When Co diffusing by the vacancy mechanism in iridium dioxide [P42/mnm] (substituting for Ir, as a complex with a vacant Ir site) is calculated with PBEsol on r2SCAN geometries, the magnetic moment of Co (in the lowest state) is 0 μB.